We ran r²SCAN+rVV10 on Ag2TaF8 (C2/m, #12) and found that its mean Ag Bader volume is 16.9 Å³, its mean Ta Bader volume is 8.6 Å³ and its mean F Bader volume is 14.4 Å³.
We ran r²SCAN+rVV10 on NpHICl (R3m, #160) and found that its mean Np Bader volume is 20.2 Å³, its mean H Bader volume is 7.6 Å³, its mean I Bader volume is 40.8 Å³ and its mean Cl Bader volume is 29.8 Å³.
When Ba2NiPt6P (R-3m, #166) is calculated with r²SCAN, the mean Ba Bader volume is 24.9 Å³, the mean Ni Bader volume is 13.4 Å³, the mean Pt Bader volume is 21.8 Å³ and the mean P Bader volume is 13.0 Å³.
When ordered Cs0.8Rb0.2H (R-3m, #166) is calculated with r²SCAN+rVV10, the mean Cs Bader volume is 42.0 Å³, the mean Rb Bader volume is 32.4 Å³ and the mean H Bader volume is 20.0 Å³.
When BaSrZnAs2 (Cmc2_1, #36) is calculated with r²SCAN+rVV10, the mean Ba Bader volume is 30.1 Å³, the mean Sr Bader volume is 19.0 Å³, the mean Zn Bader volume is 17.7 Å³ and the mean As Bader volume is 37.6 Å³.
When La6ZnGa5 (Immm, #71) is calculated with r²SCAN, the mean La Bader volume is 24.9 Å³, the mean Zn Bader volume is 26.0 Å³ and the mean Ga Bader volume is 29.3 Å³.
When Fe9Rh7 (Pm-3m, #221) is calculated with r²SCAN, the mean Fe Bader volume is 10.7 Å³ and the mean Rh Bader volume is 16.5 Å³.
We ran r²SCAN on Zr5CBi3 (P6_3/mcm, #193) and found that its mean Zr Bader volume is 16.4 Å³, its mean C Bader volume is 14.5 Å³ and its mean Bi Bader volume is 31.5 Å³.
We ran r²SCAN on Ta5AlGe2 (I4/mcm, #140) and found that its mean Ta Bader volume is 17.1 Å³, its mean Al Bader volume is 13.7 Å³ and its mean Ge Bader volume is 17.1 Å³.
When iron monoarsenide (P6_3/mmc, #194) is calculated with r²SCAN, the mean Fe Bader volume is 10.9 Å³ and the mean As Bader volume is 19.2 Å³.
When ordered Zr0.5Ti0.5Au2 (P4/mmm, #123) is calculated with r²SCAN, the mean Zr Bader volume is 13.2 Å³, the mean Ti Bader volume is 10.4 Å³ and the mean Au Bader volume is 20.9 Å³.
We ran r²SCAN+rVV10 on SbTeSe (C2/m) and found that its mean Sb Bader volume is 24.0 Å³, its mean Te Bader volume is 36.0 Å³ and its mean Se Bader volume is 31.5 Å³.
We ran r²SCAN+rVV10 on Ba2PdCl6 (P2_1/c, #14) and found that its mean Ba Bader volume is 25.9 Å³, its mean Pd Bader volume is 17.9 Å³ and its mean Cl Bader volume is 29.9 Å³.
We ran r²SCAN on ZrW2Mn9 (R-3m) and found that its mean Zr Bader volume is 14.6 Å³, its mean W Bader volume is 18.3 Å³ and its mean Mn Bader volume is 12.9 Å³.
We ran r²SCAN on Ba2Ga3Al6 (P-62m, #189) and found that its mean Ba Bader volume is 26.3 Å³, its mean Ga Bader volume is 29.0 Å³ and its mean Al Bader volume is 17.9 Å³.
We ran r²SCAN+rVV10 on Cr2Cu2As3O (P4/nmm, #129) and found that its mean Cr Bader volume is 11.2 Å³, its mean Cu Bader volume is 13.0 Å³, its mean As Bader volume is 21.6 Å³ and its mean O Bader volume is 13.2 Å³.
We ran r²SCAN+rVV10 on Hg3PI3 (Pm, #6) and found that its mean Hg Bader volume is 26.4 Å³, its mean P Bader volume is 22.3 Å³ and its mean I Bader volume is 45.1 Å³.
We ran r²SCAN on Mg3In5 (Cm, #8) and found that its mean Mg Bader volume is 8.7 Å³ and its mean In Bader volume is 33.7 Å³.
When silver chromium diselenide (P-3m1, #164) is calculated with r²SCAN, the mean Ag Bader volume is 19.0 Å³, the mean Cr Bader volume is 10.7 Å³ and the mean Se Bader volume is 24.8 Å³.
When CaHgGe (P6_3mc, #186) is calculated with r²SCAN, the mean Ca Bader volume is 14.2 Å³, the mean Hg Bader volume is 29.0 Å³ and the mean Ge Bader volume is 26.6 Å³.
We ran r²SCAN on V2FeRh (Pmma, #51) and found that its mean V Bader volume is 10.3 Å³, its mean Fe Bader volume is 14.4 Å³ and its mean Rh Bader volume is 18.0 Å³.
When CaPt2Zn (R-3m, #166) is calculated with r²SCAN, the mean Ca Bader volume is 13.2 Å³, the mean Pt Bader volume is 22.9 Å³ and the mean Zn Bader volume is 12.7 Å³.
We ran r²SCAN+rVV10 on K3Tl3CaI8 (R-3m, #166) and found that its mean K Bader volume is 22.8 Å³, its mean Tl Bader volume is 34.1 Å³, its mean Ca Bader volume is 14.9 Å³ and its mean I Bader volume is 55.4 Å³.
We ran r²SCAN on YZrW4 (F-43m, #216) and found that its mean Y Bader volume is 14.1 Å³, its mean Zr Bader volume is 15.2 Å³ and its mean W Bader volume is 21.4 Å³.